Calculated properties

| Crystal | Case | Method | Remark | Result |
|---|---|---|---|---|
| Mo(110)-(2×1)-O (θ = 1/2, 3-fold hollow sites) | C atom (bonded to H and 2 C, and to 2 Mo of the surface) of intact adsorbed MgCp2, coverage 0.89 per nm² | PBEsol ΔSCF on r2SCAN+rVV10 geometries | its lab check passed, but had no case like this; partly dissociated, with a bond stretched by over 18% | core-level C 1s binding energy (from the Fermi level, calibrated to one measured line) 284.23 eV |
| OH-terminated α-cristobalite SiO2(101) bearing 4.9 single Si–OH groups per square nanometer | C atom (in C3H9O3Si; bonded to 3 H and Si; one of 2 alike) of the adsorbed product of the step O-SiMe3* + O3 → O-SiMe2(CH2-OOOH)* (earlier: SiMe3(NMe2) binds at O-H and loses NMe2 as HNMe2), coverage 0.61 per nm² | PBEsol ΔSCF on r2SCAN+rVV10 geometries | its lab check passed, but had no case like this; the product may have lower forms | core-level C 1s binding energy (from the vacuum level of the adsorbate-free surface, calibrated to one measured line) 289.71 eV |
| clean (001)-oriented monoclinic HfO2 surface | C atom (in CH3O; bonded to 3 H and O) of reacted MeOH (split into CH3O (on Hf) and H (on O)), coverage 0.95 per nm² | PBEsol ΔSCF on r2SCAN+rVV10 geometries | its lab check passed, but had no case like this; the surface is metastable, as it has a lower form; other products may be lower | core-level C 1s binding energy (from the vacuum level of the adsorbate-free surface, calibrated to one measured line) 291.72 eV |
| Ru(0001)-(2×2) with 0.25 ML of O in hcp sites | C atom (bonded to 3 H and C; C-C 1.52 Å) of intact adsorbed SiMe3(NEt2), coverage 0.99 per nm² | r2SCAN ΔSCF on r2SCAN+rVV10 geometries | its lab check passed, but had no case like this; the hole is probably overscreened in this small cell | core-level C 1s binding energy (from the Fermi level, calibrated to one measured line) 284.97 eV |
| H–Si(100)(2×1) with one Si–H bond per dimer atom | C atom (in C5H13O2Si; bonded to 2 H and 2 C) of the adsorbed product of the step Si-H* + Si(nPr)(OMe)3 → Si-Si(nPr)(OMe)2* + MeOH, coverage 0.85 per nm² | r2SCAN ΔSCF on r2SCAN+rVV10 geometries | its lab check passed, but had no case like this; the product may have lower forms | core-level C 1s binding energy (from the vacuum level of the adsorbate-free surface, calibrated to one measured line) 289.54 eV |
| amorphous Al2O3 surface with OH at an areal density of 7.2 nm⁻² | C atom (bonded to H and 2 N; one of 2 alike) of intact adsorbed 1,2,4-triazole, coverage 0.90 per nm² | PBEsol ΔSCF on r2SCAN+rVV10 geometries | one small patch, and a learned potential made the glass; the surface is metastable, as it has a lower form; less sure, as electrons probably drifted into a level that the hole pulls down | core-level C 1s binding energy (from the vacuum level of the adsorbate-free surface, calibrated to one measured line) 292.01 eV |